crystal & theory & ΔS‡ (298 K, 1 bar, singlet path, vs. separated reactants) [J/(mol K)] & zero-point energy correction to the activation enthalpy from separated reactants (singlet pathway) [kJ mol⁻¹] \\
\hline
reaction of SiH(OCH₃)₃ with H₂ to form SiH₂(OCH₃)₂ and CH₃OH in the gas phase & ωB97X-D3(BJ) & -130.4 & 13.4 \\